According to r²SCAN+rVV10, Va_{Ag}⁰ in Na2AgMoCl6 (space group P-31c, trigonal) (Ag-rich limit) has a defect formation energy of 0.7 eV.

According to DFT-HSE06, BiAs3O6 (space group P-1, triclinic) has a calculated band gap of 3.7 eV.

According to r²SCAN+U, Ca4Ni3V(P2O7)4 (space group P1, triclinic) has a shear modulus of 35 GPa and a Young's modulus of 92 GPa.

At the DFT-r2SCAN level, La23RuO24(O2)12 (011) (space group Pm, monoclinic) shows a surface energy of 0.7 J/m².

At the derived from HSE06, and from the study of self-trapping (r²SCAN, with the carrier's self-interaction removed), with any spin-orbit correction level, BiSc2SbO6 (space group R3) shows a calculated band gap, with any spin-orbit shift, less the depth of the self-trapped hole's level of 2.54 eV.

At the DFT-HSE06 level, Y3BiO6 (space group R-3, rhombohedral) shows a calculated least direct gap of 3.86 eV.

According to HSEsol, Ag8Mg3PdSi4Se16 (space group P-4m2) has a density of 5.16 g/cm³.

According to DFT-PBEsol, La5AlS4 (space group I4/m, tetragonal) has a net moment of 0.0 μB per atom.

At the DFT-r2SCAN level, CaTi5O11 (space group Pnma) shows a density of 3.75 g/cm³, an energy above competing phases of 1 meV/atom and a cohesive energy of 6.70 eV/atom.

At the r²SCAN+rVV10 level, Mn4Cr6Si2Te15 (space group P31m, trigonal) shows an energy of formation of -0.4 eV per atom.

At the r²SCAN+rVV10 level, K2ZrSnTe4 (space group Pbcm, orthorhombic) shows a net moment of 0.0 μB per atom.

According to DFT-r2SCAN, Mg2Ni3Si (space group P4_132, cubic) has a volume of 13 Å³ per atom.

According to BEEF-vdW against the same mixture relaxed again, Li9La2Mg3As7 (space group P-6) (compare: mixture) has an energy in BEEF-vdW above the mixture of its competing phases of 41 meV per atom.

According to DFT-r2SCAN, Zr2GeSeS4 (11-20) (space group R3m, rhombohedral) has a surface energy of 0.7 J/m².

At the HSE06 with spin-orbit coupling level, Bi4TeSe5 (space group P2/m, monoclinic) shows an excess of the least direct gap over the band gap by HSE06 with spin-orbit coupling of 0.00 eV and a narrowing of HSE06's band gap by spin-orbit coupling of 0.83 eV.

At the r²SCAN+rVV10 level, Rb2BaO2 (space group P-3m1, trigonal) shows a density of 4.67 g/cm³, an energy above competing phases of 48 meV/atom and a cohesive energy of 3.68 eV/atom.

At the r²SCAN+rVV10 level, the (301) surface of CdBe4Te5 (space group C2) shows a surface energy of 0.5 J/m².

At the band alignment (HSE06, as a correction to r²SCAN+rVV10) level, Li2CdSiSe4 (010) (space group Pmn2_1, orthorhombic) (atoms: as cut, against: water) shows a margin for making hydrogen at pH 7 by HSE06 of 1.38 eV, a margin for making oxygen at pH 7 by HSE06 of 0.56 eV and a limiting margin for splitting neutral water by HSE06 of 0.56 eV.

According to r²SCAN+rVV10, GeSe (space group Cmcm, orthorhombic) has a density of 4.80 g/cm³, an energy above competing phases of 30 meV/atom, a cohesive energy of 3.59 eV/atom and a states at Fermi level of 0.07 per eV per atom. When GeSe (Pnma) is measured, the density is 5.6 g/cm³ and the cohesive energy is 642 kJ/mol (heats of formation).

According to revTPSS, Au7Hg (space group I4/mmm, tetragonal) has a net moment of 0.0 μB per atom.

At the DFT-r2SCAN level, Ca3MoO6 (space group R-3c) (element: Li) shows a capacity on filling it with Li of 42 mAh/g.

At the derived from HSE06, and from the study of a defect (r²SCAN, against HSE06's band edges) level, Al_{Ti} in LiGaTi2N4 (space group I-4, tetragonal) shows a distance of the dopant's acceptor level from the nearer band edge of 0.99 eV.

At the DFT-r2SCAN level, Ag3Al5S9 (space group P1, triclinic) shows a density of 3.38 g/cm³, an energy above competing phases of 54 meV/atom and a cohesive energy of 4.08 eV/atom.

According to DFT-r2SCAN, Ba2Mg4Pt2Cu7 (space group R-3m, rhombohedral) has a volume of 19 Å³ per atom.

At the DFT-r2SCAN level, Mg26O25 (space group R-3, rhombohedral) shows a volume of 10 Å³ per atom.

At the DFT-r2SCAN level, RbErS2 (10-11) (space group R-3m, rhombohedral) shows a surface energy of 0.6 J/m².

According to DFT-r2SCAN, KMnSe2 (112) (space group I-4m2, tetragonal) has a surface energy of 0.3 J/m².

At the r²SCAN+rVV10 level, KBa2PCl2 (0001) (space group P6_3/mmc, hexagonal) shows a semilocal ionisation energy of 1.09 eV and a semilocal electron affinity of -0.47 eV.

At the DFT-r2SCAN level, the (100) surface of In2Ge2S5 (space group Pna21) (remark: perhaps lowered by a distortion) shows a surface energy of 0.3 J/m².

According to DFT-r2SCAN, TiAs2 (space group Pnma, orthorhombic) has a volume of 17 Å³ per atom.

At the DFT-r2SCAN level, Pt2As (space group P6_3/mmc, hexagonal) shows an energy of formation of -0.3 eV per atom.

According to r²SCAN0, Ba31YO31N (space group C2/m, monoclinic) has a net moment of 0.0 μB per atom.